Relaxed structures from a DFT study of these cases:
- an O vacancy with added 2 H near the interface of SiO2 on GaN(1-100)
- an O vacancy near the interface of SiO2 on GaN(1-100)

They can include metastable forms and reference structures, such as a clean host or a free molecule. Learned potentials proposed many of the starting structures, and made any amorphous part.

A periodic cell (Ga80H6N80O69Si35), relaxed in r2SCAN:
270
Lattice="12.7344 0 0 0 10.3688 0 -0.7418 0.9081 25.2844" pbc="T T T"
N 10.906 4.721 0.396
Ga 10.926 2.748 0.574
Ga 10.952 7.953 0.624
Ga 1.402 8.066 0.64
N 10.874 9.909 0.622
N 1.49 10.057 0.606
Ga 1.425 2.819 0.691
N 7.723 4.641 0.72
N 1.417 4.77 0.673
N 4.595 4.868 0.688
Ga 7.752 8.043 0.675
Ga 4.614 2.908 0.816
Ga 4.563 8.095 0.828
N 4.642 10.044 0.823
Ga 7.752 2.723 0.934
N 7.718 10.012 0.886
Ga 12.538 0.256 1.487
Ga 9.361 5.383 1.541
Ga 12.495 5.439 1.461
N 12.527 2.205 1.562
Ga 2.976 5.5 1.621
N 9.358 7.33 1.593
N 12.549 7.388 1.586
Ga 9.37 0.23 1.703
Ga 3.008 0.305 1.698
N 9.428 2.173 1.705
N 3.002 2.252 1.684
Ga 6.192 5.452 1.688
N 2.931 7.441 1.684
N 6.182 7.395 1.678
Ga 6.173 0.288 1.831
N 6.139 2.225 1.829
N 12.522 4.79 3.335
Ga 12.528 2.83 3.406
N 2.987 4.815 3.444
N 9.372 4.78 3.402
Ga 9.371 7.98 3.43
Ga 12.54 8.013 3.415
N 12.547 9.977 3.359
Ga 9.398 2.83 3.504
Ga 2.987 2.862 3.506
N 6.178 4.807 3.508
Ga 2.958 8.035 3.508
Ga 6.185 8.012 3.516
N 9.376 9.936 3.498
N 2.989 9.99 3.497
Ga 6.177 2.859 3.607
N 6.175 9.959 3.599
Ga 1.363 5.429 4.335
Ga 10.964 5.42 4.335
Ga 7.802 0.233 4.434
Ga 10.982 0.227 4.363
Ga 1.369 0.251 4.359
Ga 4.565 0.251 4.449
N 1.373 2.205 4.366
N 4.562 2.203 4.446
N 7.807 2.189 4.433
N 10.981 2.181 4.399
Ga 4.567 5.445 4.402
Ga 7.801 5.425 4.385
N 1.365 7.379 4.389
N 4.564 7.389 4.399
N 7.795 7.367 4.386
N 10.963 7.368 4.357
Ga 1.381 2.824 6.207
Ga 10.961 2.821 6.229
N 1.378 4.777 6.178
N 4.583 4.782 6.228
N 7.797 4.773 6.215
N 10.953 4.772 6.181
Ga 1.381 8.004 6.223
Ga 4.575 8.005 6.241
Ga 7.799 8.002 6.22
Ga 10.96 8 6.195
N 1.385 9.961 6.194
N 7.799 9.953 6.248
N 10.968 9.954 6.199
Ga 4.58 2.831 6.264
Ga 7.804 2.824 6.259
N 4.575 9.956 6.258
N -0.196 2.176 7.142
N 2.973 2.173 7.122
N 6.198 2.18 7.138
Ga -0.203 5.408 7.13
Ga 2.97 5.414 7.118
Ga 6.197 5.411 7.127
Ga 9.382 5.407 7.148
N -0.206 7.357 7.133
N 2.972 7.363 7.137
N 6.197 7.358 7.095
N 9.387 7.359 7.139
Ga -0.191 10.594 7.132
Ga 2.969 10.588 7.138
Ga 6.191 10.596 7.127
Ga 9.392 10.593 7.148
N 9.384 2.179 7.188
Ga 2.986 2.806 8.944
N 2.975 4.756 8.943
Ga 6.204 7.986 8.925
N 6.207 9.939 8.939
Ga -0.201 2.811 8.972
Ga 6.21 2.817 8.968
Ga 9.374 2.812 9.035
N -0.211 4.758 8.968
N 6.209 4.76 8.957
N 9.377 4.759 8.99
Ga -0.2 7.985 8.97
Ga 2.976 7.97 8.997
Ga 9.393 7.993 8.974
N -0.198 9.94 8.959
N 2.979 9.928 8.964
N 9.386 9.951 8.98
N 1.397 2.133 9.836
N 4.606 2.134 9.813
Ga 4.585 5.407 9.836
N 4.63 7.346 9.806
N 7.793 7.331 9.842
Ga 4.605 10.55 9.824
Ga 1.392 5.413 9.885
Ga 7.787 5.377 9.922
Ga 10.953 5.383 9.944
N 10.967 7.339 9.931
N 1.352 7.355 9.894
Ga 1.388 10.547 9.881
Ga 7.774 10.601 9.863
Ga 10.975 10.585 9.905
N 7.766 2.187 9.97
N 10.969 2.175 9.96
Ga 1.413 2.82 11.62
Ga 4.614 2.804 11.602
N 4.612 4.718 11.62
Ga 7.788 7.999 11.631
N 4.626 9.886 11.646
N 1.364 4.736 11.684
Ga 4.584 7.919 11.68
N 1.389 9.875 11.73
N 10.992 9.928 11.722
N 7.761 9.952 11.665
Ga 7.737 2.813 11.843
Ga 10.995 2.818 11.805
N 7.798 4.75 11.792
N 10.922 4.763 11.807
Ga 1.425 7.907 11.81
Ga 10.992 7.972 11.757
N 3.01 2.107 12.426
N 3.033 7.213 12.377
Ga 3.027 10.502 12.426
Ga 3.011 5.366 12.628
Ga 6.143 5.351 12.623
N 6.251 7.307 12.591
N 9.348 7.397 12.631
Ga 6.175 10.527 12.639
Ga 9.365 10.551 12.584
N -0.084 2.115 12.662
N 9.376 2.118 12.66
Ga -0.176 5.342 12.713
Ga -0.17 10.511 12.711
N 6.096 2.116 12.788
Ga 9.35 5.418 12.793
N -0.211 7.288 12.872
H 9.401 2.387 13.646
H 3.033 4.681 14.028
Si 3.195 2.234 14.16
O 5.919 4.433 14.193
Si 6.381 7.969 14.22
Si 9.267 8.146 14.241
O 6.096 9.545 14.171
O 9.239 9.747 14.189
Si 0.189 2.803 14.265
Si 5.512 2.896 14.324
O -0.149 4.363 14.259
O -0.151 9.567 14.28
O 3.295 10.879 14.328
H 2.787 8.036 14.427
Si 12.223 8.019 14.499
O 9.318 5.028 14.579
O 1.731 2.559 14.784
O 7.848 7.613 14.855
O 10.664 7.699 14.918
O 5.232 7.147 14.998
O 11.91 1.888 15.127
H 3.619 10.318 15.075
Si 3.755 7.637 15.419
O 6.041 2.219 15.694
O 0.246 7.372 15.787
Si 9.226 4.622 16.129
O 4.044 9.077 16.183
O 3.158 6.441 16.319
O 10.268 3.421 16.417
O 7.758 4.024 16.474
Si 11.344 2.261 16.584
Si 7.073 2.634 16.881
O 8.13 1.425 16.987
O 10.679 0.965 17.298
O 9.511 5.743 17.267
O -0.116 2.791 17.417
Si 0.116 7.562 17.407
O 0.444 9.13 17.678
Si 3.957 9.288 17.779
Si 2.842 6.477 17.902
O 2.783 10.389 17.973
Si 9.258 1.083 18.081
O 1.244 6.613 18.1
O 11.433 7.23 18.09
O 6.362 2.782 18.31
O 3.615 7.825 18.405
O 5.334 9.776 18.434
O 3.436 5.159 18.602
Si 10.051 6.528 18.568
Si 1.361 10.003 18.672
O 8.854 10.12 18.849
Si 0.329 2.522 18.941
O 8.908 7.582 19.021
O 0.601 0.949 19.161
O 9.406 2.304 19.15
O 1.644 3.366 19.207
O 4.154 2.746 19.555
Si 3.07 3.929 19.6
Si 5.739 2.508 19.763
O 11.892 3.011 19.919
O 10.343 5.651 19.922
Si 8.555 8.908 19.863
O 1.771 9.074 19.9
Si 5.665 9.847 20.033
O 6.011 1.024 20.335
O 6.987 8.95 20.319
Si 10.457 2.44 20.388
O 4.324 9.4 20.848
O 10.724 0.949 20.924
O 6.384 3.485 20.868
O 3.071 7.097 20.993
Si 2.858 8.689 21.019
O 3.041 4.489 21.106
O 8.058 5.501 21.164
O 9.507 9.025 21.174
Si 9.645 5.139 21.303
O 5.339 5.842 21.294
O 9.838 3.526 21.407
Si 6.623 4.89 21.605
Si 3.751 5.815 21.664
O 12.085 9.053 21.753
Si 10.714 9.938 21.769
O 2.056 9.088 22.338
O 10.29 5.762 22.688
Si 0.541 9.305 22.857
O 0.317 10.904 23.141
O 6.679 4.746 23.216
O 3.42 5.794 23.247
O 10.538 10.437 23.287
O 2.649 0.938 23.836
O 8.23 11.073 23.803
O 5.445 11.113 23.875
O 8.261 6.662 23.967
Si 9.867 6.487 24.091
O 5.615 6.874 24.164
O 0.439 8.44 24.209
Si 9.766 1.059 24.266
Si 1.118 1.322 24.272
O 10.124 2.622 24.337
Si 6.892 5.918 24.294
O 10.441 7.945 24.337
O 0.806 2.885 24.368
Si 4.033 6.662 24.444
H 7.041 8.778 24.448
Si 6.882 1.204 24.53
Si 4.051 1.341 24.5
O 4.103 2.936 24.55
O 6.987 2.777 24.648
O 3.459 8.139 24.554
H 0.716 6.02 24.992

A periodic cell (Ga80H6N80O69Si35, charge +2), relaxed in r2SCAN:
270
Lattice="12.7344 0 0 0 10.3688 0 -0.7418 0.9081 25.2844" pbc="T T T"
N 10.898 4.715 0.423
Ga 10.909 2.743 0.599
Ga 1.397 8.053 0.621
N 1.468 10.041 0.61
Ga 1.409 2.805 0.686
N 7.717 4.624 0.714
N 1.402 4.758 0.681
N 4.582 4.85 0.662
Ga 10.938 7.948 0.652
Ga 7.738 8.026 0.696
N 10.855 9.902 0.662
Ga 4.598 2.892 0.812
Ga 4.555 8.073 0.814
N 4.628 10.025 0.84
Ga 7.735 2.71 0.949
N 7.702 9.992 0.915
Ga 12.524 0.25 1.496
Ga 9.342 5.375 1.547
Ga 12.484 5.435 1.468
N 12.516 2.2 1.583
Ga 2.972 5.491 1.606
N 9.343 7.322 1.63
N 12.55 7.386 1.6
Ga 9.348 0.223 1.728
Ga 2.99 0.293 1.696
N 2.985 2.243 1.695
N 9.408 2.168 1.737
Ga 6.178 5.437 1.669
N 2.925 7.432 1.69
N 6.163 7.379 1.701
Ga 6.154 0.277 1.843
N 6.117 2.216 1.848
Ga 12.51 2.837 3.415
N 9.344 4.787 3.433
N 12.505 4.799 3.362
Ga 12.529 8.021 3.423
N 12.527 9.985 3.388
Ga 9.369 2.835 3.523
Ga 2.968 2.867 3.506
N 2.971 4.822 3.455
N 6.153 4.812 3.517
Ga 2.944 8.039 3.506
Ga 6.158 8.013 3.527
Ga 9.342 7.984 3.458
N 9.345 9.94 3.539
N 2.968 9.995 3.514
Ga 6.15 2.864 3.614
N 6.148 9.96 3.626
Ga 1.35 5.443 4.338
Ga 10.942 5.433 4.341
Ga 10.958 0.24 4.374
Ga 1.352 0.266 4.366
N 1.357 2.22 4.393
N 10.96 2.195 4.422
Ga 7.767 5.435 4.399
Ga 4.547 5.456 4.408
N 1.356 7.394 4.422
N 4.541 7.4 4.443
N 7.759 7.379 4.439
N 10.948 7.381 4.386
Ga 7.767 0.241 4.46
Ga 4.541 0.262 4.46
N 4.537 2.215 4.476
N 7.774 2.2 4.468
Ga 10.93 2.848 6.232
Ga 1.361 2.855 6.215
N 1.363 4.81 6.212
N 10.927 4.802 6.215
Ga 1.37 8.039 6.236
Ga 10.927 8.028 6.204
N 1.366 9.993 6.228
N 10.936 9.981 6.233
Ga 7.76 2.848 6.278
Ga 4.553 2.859 6.277
N 4.556 4.812 6.264
N 7.751 4.801 6.258
Ga 4.548 8.035 6.267
Ga 7.745 8.027 6.261
N 4.545 9.984 6.293
N 7.748 9.977 6.299
Ga 12.516 0.266 7.132
Ga 12.51 5.44 7.134
Ga 2.95 5.453 7.138
Ga 2.949 0.263 7.154
Ga 9.352 0.257 7.161
N 2.947 2.216 7.167
N 6.157 2.212 7.194
N 9.351 2.211 7.204
N 12.514 2.216 7.164
Ga 6.157 5.443 7.167
Ga 9.347 5.44 7.154
N 2.951 7.405 7.217
N 6.138 7.394 7.205
N 9.353 7.392 7.171
N 12.514 7.391 7.163
Ga 6.145 10.624 7.176
Ga -0.245 2.868 8.968
Ga 2.967 2.864 8.967
Ga 6.163 2.858 9.006
Ga 9.329 2.857 9.025
N -0.23 4.821 9.011
N 2.957 4.821 9
N 6.157 4.813 9.034
N 9.341 4.808 9.016
Ga 6.138 8.034 9.028
Ga 9.338 8.044 8.982
Ga -0.253 8.052 8.95
Ga 2.969 8.057 9.039
N -0.22 9.997 8.986
N 2.954 9.997 9.011
N 6.134 9.981 9.023
N 9.337 9.997 9.013
N 1.36 2.231 9.867
N 4.557 2.199 9.901
Ga 10.913 5.444 9.946
Ga 1.366 5.454 9.897
Ga 4.552 5.457 9.904
N 7.752 7.383 9.909
N 10.937 7.402 9.946
Ga 4.546 10.607 9.931
Ga 7.728 10.645 9.901
Ga 10.932 10.646 9.902
Ga 1.367 10.653 9.879
N 7.732 2.232 9.986
N 10.927 2.232 9.957
Ga 7.763 5.429 9.953
N 1.349 7.409 9.968
N 4.527 7.408 10.052
Ga 1.353 2.889 11.635
Ga 1.017 8.173 11.645
Ga 4.577 2.843 11.683
N 4.567 4.807 11.743
Ga 7.78 8.06 11.688
Ga 10.883 8.056 11.747
N 1.346 10.012 11.732
N 7.715 10.006 11.72
N 10.947 9.998 11.734
Ga 7.715 2.858 11.833
Ga 10.921 2.89 11.775
N 7.792 4.8 11.828
N 10.905 4.836 11.814
N 1.392 4.872 11.767
N 4.525 9.969 11.789
Ga 4.65 8.048 11.898
N 2.936 2.239 12.542
N -0.171 2.215 12.646
Ga 9.322 10.63 12.613
N 9.337 2.188 12.669
Ga -0.233 5.417 12.734
Ga 3.008 5.372 12.676
Ga 6.185 5.404 12.692
N 6.28 7.355 12.71
N 9.336 7.45 12.69
Ga -0.244 10.625 12.73
Ga 2.941 10.582 12.74
Ga 6.146 10.568 12.735
N 6.079 2.167 12.783
Ga 9.345 5.46 12.852
N -0.229 7.373 12.863
N 3.346 7.197 13.42
H 2.439 7.67 13.503
H 9.372 2.467 13.652
H 2.856 4.389 14.094
Si 2.87 2.812 14.153
O 5.931 4.465 14.228
O 9.282 9.827 14.217
H 2.843 10.263 14.232
Si -0.012 2.852 14.273
O -0.148 4.443 14.271
Si 9.324 8.234 14.294
O 6.128 9.556 14.26
O -0.129 9.652 14.272
Si 5.767 2.887 14.38
Si 6.495 8.003 14.36
Si 12.247 8.113 14.515
O 9.438 5.003 14.609
O 1.485 2.454 14.837
O 4.235 2.522 14.887
O 10.716 7.772 14.946
O 7.962 7.67 14.96
O 11.636 1.978 15.065
O 5.495 7.045 15.191
Si 3.914 7.292 15.175
O 6.607 2.143 15.492
O 0.321 7.351 15.681
O 3.744 8.771 15.811
O 3.143 6.146 15.995
Si 9.325 4.69 16.195
O 7.867 4.095 16.532
Si 11.35 2.285 16.639
O 10.376 3.543 16.633
Si 7.249 2.663 16.891
O 8.247 1.445 17.144
O 0.028 2.683 17.293
O 9.555 5.877 17.251
Si 0.185 7.478 17.334
O 10.759 0.997 17.401
Si 3.935 9.085 17.425
Si 2.894 6.266 17.635
O 0.465 9.052 17.562
O 2.824 10.22 17.721
O 1.315 6.454 17.884
O 11.552 7.144 18.089
O 3.676 7.613 18.075
O 5.333 9.558 18.088
Si 9.355 1.063 18.223
O 6.291 2.88 18.151
O 3.51 4.989 18.371
Si 1.443 9.9 18.522
Si 10.155 6.505 18.615
Si 0.433 2.426 18.844
O 8.998 10.043 18.878
O 0.755 0.864 19.059
O 1.702 3.317 19.135
O 9.042 7.54 19.134
O 9.436 2.261 19.308
Si 3.131 3.877 19.505
Si 5.787 2.468 19.631
O 4.191 2.676 19.552
O 1.841 8.918 19.711
Si 5.675 9.759 19.697
O 11.972 2.902 19.793
O 6.113 0.926 19.934
O 10.451 5.571 19.925
Si 8.59 8.873 19.898
O 6.975 8.874 20.118
Si 10.594 2.385 20.446
O 4.332 9.45 20.57
O 6.461 3.349 20.811
O 3.264 7.119 20.924
Si 2.921 8.681 20.879
O 10.862 0.892 20.965
O 3.077 4.538 20.964
O 8.16 5.338 21.145
O 5.438 5.722 21.24
Si 9.762 5.078 21.325
O 9.446 9.062 21.27
O 10.083 3.494 21.494
Si 6.707 4.758 21.57
Si 3.847 5.795 21.592
O 12.077 8.979 21.791
Si 10.729 9.899 21.828
O 2.082 9.101 22.178
O 10.34 5.773 22.704
Si 0.598 9.274 22.813
O 0.34 10.867 23.115
O 6.74 4.684 23.192
O 3.465 5.773 23.171
O 10.558 10.432 23.338
O 8.225 11.046 23.836
O 2.643 0.897 23.855
O 5.438 11.082 23.896
O 8.275 6.637 23.966
Si 9.882 6.48 24.101
O 5.63 6.82 24.134
O 0.552 8.42 24.18
Si 9.756 1.046 24.298
Si 1.106 1.293 24.264
Si 6.91 5.871 24.266
O 10.101 2.611 24.375
O 0.791 2.856 24.373
Si 4.042 6.631 24.398
O 10.458 7.935 24.374
Si 4.042 1.315 24.509
O 3.48 8.112 24.537
H 7.026 8.739 24.474
Si 6.872 1.177 24.552
O 4.088 2.911 24.556
O 6.965 2.749 24.676
H 0.696 6.01 25

A periodic cell (Ga80H6N80O69Si35), relaxed in r2SCAN:
270
Lattice="12.7344 0 0 0 10.3688 0 -0.7418 0.9081 25.2844" pbc="T T T"
N 10.894 4.73 0.402
Ga 10.907 2.758 0.588
Ga 10.936 7.962 0.64
Ga 1.393 8.07 0.63
N 1.471 10.059 0.603
Ga 1.408 2.822 0.683
N 7.713 4.642 0.704
N 1.403 4.775 0.672
N 4.586 4.871 0.678
Ga 7.734 8.043 0.682
N 10.854 9.917 0.651
Ga 4.599 2.912 0.814
Ga 4.553 8.093 0.819
N 4.629 10.045 0.828
Ga 7.734 2.727 0.94
N 7.702 10.01 0.898
Ga 12.523 0.265 1.495
Ga 9.341 5.39 1.54
Ga 12.482 5.449 1.463
N 12.514 2.215 1.568
Ga 2.967 5.508 1.613
N 9.338 7.338 1.605
N 12.543 7.4 1.587
Ga 9.347 0.24 1.721
Ga 2.992 0.31 1.695
N 9.407 2.183 1.72
N 2.985 2.259 1.683
Ga 6.181 5.455 1.679
N 2.924 7.449 1.682
N 6.166 7.398 1.687
Ga 6.156 0.294 1.837
N 6.12 2.232 1.837
N 12.498 4.809 3.342
Ga 12.507 2.847 3.41
N 2.967 4.832 3.445
N 9.338 4.798 3.41
Ga 9.337 7.996 3.443
Ga 12.522 8.03 3.419
N 12.524 9.995 3.371
Ga 9.365 2.847 3.516
Ga 2.965 2.878 3.505
N 6.153 4.823 3.507
Ga 6.159 8.026 3.522
Ga 2.942 8.05 3.506
N 2.968 10.007 3.499
N 9.341 9.953 3.519
Ga 6.15 2.875 3.612
N 6.148 9.974 3.608
Ga 10.935 5.441 4.333
Ga 1.344 5.451 4.336
Ga 10.953 0.248 4.369
Ga 1.351 0.272 4.365
N 1.353 2.227 4.373
N 10.955 2.203 4.401
Ga 7.766 5.445 4.397
Ga 4.545 5.465 4.407
N 1.35 7.401 4.395
N 4.544 7.409 4.417
N 7.76 7.389 4.416
N 10.936 7.389 4.357
Ga 4.541 0.272 4.458
Ga 7.765 0.251 4.457
N 4.536 2.225 4.458
N 7.773 2.209 4.452
Ga 10.923 2.849 6.226
Ga 1.357 2.855 6.212
N 1.354 4.809 6.186
N 4.555 4.813 6.241
N 7.747 4.804 6.235
N 10.912 4.802 6.183
Ga 1.361 8.034 6.228
Ga 10.917 8.03 6.191
N 1.365 9.992 6.203
N 10.928 9.984 6.207
Ga 4.548 2.861 6.276
Ga 7.755 2.852 6.276
Ga 4.551 8.038 6.256
Ga 7.745 8.031 6.254
N 4.547 9.988 6.272
N 7.745 9.982 6.278
Ga 12.513 0.26 7.124
N 2.944 2.211 7.143
N 12.506 2.21 7.132
Ga 9.34 5.441 7.15
Ga 12.495 5.443 7.118
Ga 2.944 5.451 7.128
N 12.492 7.389 7.11
Ga 6.142 0.257 7.177
N 6.152 2.215 7.177
N 9.344 2.21 7.185
Ga 6.154 5.447 7.161
N 2.956 7.4 7.159
N 6.146 7.398 7.172
N 9.345 7.393 7.152
Ga 2.947 10.625 7.156
Ga 9.348 10.624 7.158
Ga -0.248 8.039 8.935
N -0.227 9.988 8.946
Ga -0.246 2.844 8.957
Ga 2.955 2.85 8.964
Ga 6.15 2.853 9.009
Ga 9.321 2.85 9.024
N -0.258 4.791 8.959
N 2.95 4.804 8.963
N 6.154 4.806 9.005
N 9.323 4.8 8.992
Ga 2.959 8.028 9.013
Ga 6.137 8.037 9.018
Ga 9.34 8.034 8.987
N 2.963 9.98 8.983
N 6.136 9.989 9.004
N 9.331 9.989 8.991
N 1.352 2.188 9.833
Ga 1.335 5.455 9.849
N 1.31 7.39 9.817
N 4.549 2.199 9.896
N 10.918 2.213 9.928
Ga 7.75 5.427 9.946
Ga 10.904 5.428 9.929
Ga 4.545 5.468 9.88
N 7.749 7.381 9.895
N 10.933 7.379 9.905
Ga 1.365 10.594 9.89
Ga 4.539 10.594 9.941
Ga 7.726 10.638 9.901
Ga 10.94 10.624 9.885
N 7.724 2.228 9.974
N 4.559 7.413 9.978
Ga 1.344 2.865 11.609
Ga 4.525 2.892 11.683
N 1.332 4.81 11.69
N 4.512 4.861 11.719
Ga 1.491 7.94 11.699
Ga 7.774 8.047 11.693
Ga 10.989 8.016 11.724
N 1.386 9.934 11.695
N 7.719 9.999 11.712
N 10.96 9.965 11.691
Ga 7.693 2.859 11.833
Ga 10.927 2.859 11.76
N 7.76 4.802 11.81
N 10.875 4.805 11.785
N 4.533 9.963 11.781
Ga 4.516 8.016 11.923
Ga 2.908 5.764 12.443
N 2.919 2.237 12.528
N -0.18 2.143 12.613
N 9.327 2.169 12.64
N 9.373 7.441 12.643
Ga 9.351 10.606 12.575
Ga -0.239 5.399 12.69
Ga 6.134 5.429 12.671
N 6.266 7.37 12.724
Ga -0.185 10.519 12.661
Ga 2.925 10.584 12.723
Ga 6.132 10.558 12.725
N 6.057 2.179 12.772
Ga 9.329 5.457 12.825
N -0.205 7.336 12.81
H 9.372 2.44 13.625
N 3.544 7.16 13.755
H 2.712 7.744 13.751
H 2.768 4.431 13.995
Si 2.835 2.93 14.109
Si -0.019 2.799 14.225
O -0.224 4.384 14.216
O 5.96 4.483 14.218
Si 9.402 8.223 14.242
O -0.104 9.601 14.247
O 9.386 9.82 14.187
H 2.889 10.22 14.212
O 6.185 9.572 14.27
Si 5.731 2.913 14.362
Si 6.552 8.014 14.371
Si 12.303 8.045 14.444
O 9.345 4.966 14.595
O 1.475 2.441 14.804
O 4.199 2.581 14.853
O 8.044 7.696 14.924
O 10.769 7.719 14.917
O 11.646 1.939 15.068
O 5.701 7.081 15.378
Si 4.106 7.22 15.393
O 6.554 2.17 15.503
O 0.371 7.318 15.664
O 3.851 8.713 16
Si 9.278 4.673 16.179
O 3.391 6.07 16.26
Si 11.338 2.284 16.615
O 10.334 3.518 16.601
O 7.834 4.092 16.619
Si 7.204 2.647 16.901
O 8.222 1.437 17.134
O 9.553 5.864 17.232
O -0.01 2.711 17.319
Si 0.234 7.448 17.3
O 10.747 1 17.405
O 0.517 9.018 17.574
Si 3.974 9.079 17.573
Si 2.963 6.275 17.819
O 2.862 10.226 17.843
O 1.361 6.449 17.915
O 11.59 7.106 18.056
Si 9.339 1.081 18.209
O 6.252 2.783 18.19
O 5.373 9.572 18.218
O 3.684 7.646 18.305
O 3.531 5.018 18.631
Si 10.173 6.511 18.57
Si 1.442 9.887 18.559
Si 0.409 2.415 18.851
O 8.963 10.09 18.92
O 0.701 0.845 19.05
O 9.084 7.579 19.09
O 1.706 3.266 19.166
O 9.43 2.288 19.289
Si 3.108 3.821 19.635
Si 5.779 2.426 19.69
O 4.181 2.631 19.664
O 11.973 2.907 19.831
O 1.808 8.943 19.794
Si 5.697 9.73 19.82
O 10.428 5.588 19.906
Si 8.614 8.875 19.904
O 6.103 0.902 20.091
O 7.011 8.847 20.204
Si 10.57 2.406 20.44
O 4.353 9.358 20.675
O 6.476 3.355 20.823
Si 2.905 8.636 20.927
O 10.825 0.913 20.975
O 3.157 7.05 20.979
O 3.014 4.435 21.119
O 8.124 5.381 21.128
Si 9.728 5.105 21.299
O 5.368 5.689 21.265
O 9.483 9.04 21.272
O 10.038 3.518 21.477
Si 6.682 4.772 21.569
Si 3.781 5.743 21.65
O 12.093 9.002 21.789
Si 10.739 9.912 21.828
O 2.095 9.085 22.238
O 10.313 5.794 22.682
Si 0.601 9.284 22.828
O 0.347 10.88 23.115
O 6.744 4.703 23.189
O 3.432 5.764 23.234
O 10.564 10.441 23.339
O 2.645 0.93 23.844
O 8.227 11.066 23.819
O 5.438 11.108 23.881
O 8.264 6.664 23.956
Si 9.87 6.498 24.087
O 5.619 6.832 24.118
O 0.526 8.432 24.192
Si 9.758 1.061 24.291
Si 1.108 1.313 24.263
Si 6.904 5.891 24.263
O 10.104 2.626 24.359
O 0.787 2.874 24.363
Si 4.038 6.649 24.422
O 10.449 7.952 24.355
Si 6.874 1.196 24.54
Si 4.045 1.339 24.504
O 3.483 8.132 24.54
H 7.007 8.765 24.457
O 4.095 2.935 24.552
O 6.972 2.767 24.663
H 0.7 6.029 24.993
